First-principles data

At the r²SCAN level, a Zn_{Ge} center (site 3 of 3) in ordered SrSi0.25Ge0.75 (space group Pmm2, #25) (1 in 12) shows a substitutional energy of 0.76 eV.